DFT results

Formula & Symmetry & Theory & Result & measured \\
\hline
VPd2 & Immm & DFT (r2SCAN) & mass density 10.10 g/cm3; formation energy with respect to competing phases -49 meV/atom; energy of cohesion 4.60 eV atom⁻¹; DOS at the Fermi level 0.63 per eV per atom & - \\
Sn₂Ni₄Sr & #140 & DFT (PBEsol) & mass density 7.99 g/cm3; formation energy with respect to competing phases -12 meV/atom; DOS at the Fermi level 0.67 per eV per atom & - \\
Mn3Co4Ge & I4/mmm & DFT (r2SCAN) & mass density 8.55 g/cm3; formation energy with respect to competing phases 37 meV/atom; energy of cohesion 4.25 eV atom⁻¹; DOS at the Fermi level 0.63 per eV per atom & - \\
chalcopyrite cadmium tin phosphide & #122 & DFT (r2SCAN) & mass density 4.77 g/cm3; formation energy with respect to competing phases -26 meV/atom; energy of cohesion 2.95 eV atom⁻¹ & density 4.853 g/cm³ (chalcopyrite, X-ray) \\
GaSiO3 & I41/a & DFT (r2SCAN) & mass density 3.08 g/cm3; formation energy with respect to competing phases 133 meV/atom; energy of cohesion 5.59 eV atom⁻¹ & - \\
Mo₃V₃Ge₂ & #155 & r2SCAN+rVV10 & mass density 8.70 g/cm3; formation energy with respect to competing phases -55 meV/atom; energy of cohesion 5.50 eV atom⁻¹; DOS at the Fermi level 0.39 per eV per atom & - \\
zinc cyanamide (ZnCN₂) & #122 & DFT (r2SCAN) & mass density 3.35 g/cm3; formation energy with respect to competing phases -131 meV/atom; energy of cohesion 4.81 eV atom⁻¹ & - \\
Cu3FeS4 & I-42m & DFT (r2SCAN) & mass density 4.41 g/cm3; formation energy with respect to competing phases 5 meV/atom; energy of cohesion 3.93 eV atom⁻¹; DOS at the Fermi level 0.47 per eV per atom & Cu3FeS4 (idaite): density 4.2 g/cm³ (specific gravity) \\